DFT results

compound, space group, method, electronic dielectric constant calculated with PBEsol
Ba2SbI, R-3m, "PBEsol, on the structure from r²SCAN+rVV10", 6.94